First-principles data

1. amorphous InGaZnO₄, O atom (bonded to 1 In, 1 Ga and 2 Zn at 1.87 to 2.43 Å), defect-free, quenched sample 8: DFT-r2SCAN (remark: such values missed their lab check; a learned potential made the glass) ¹⁷O quadrupolar coupling constant C_Q -3.32 MHz, quadrupolar asymmetry 0.51